First-principles data

Calculations on the CuBaH(10$\bar{1}$3) surface (P6$_3$/mmc) with DFT-r2SCAN yield a surface energy σ of 0.41 J m-2. Calculations on the CoFeTaHfAs$_2$(101) surface (Pmn2$_1$) (spin polarization neglected) with DFT-r2SCAN (remark: may be polar) yield a surface energy σ of 2.13 J m-2. With DFT-PBEsol, we obtain for the TiB$_2$(101) surface (I4$_1$/amd) a surface energy σ of 4.14 J m-2. With DFT-r2SCAN, we obtain for the Co$_4$Fe$_4$Ti(211) surface (I4/mmm) a surface energy σ of 2.69 J m-2.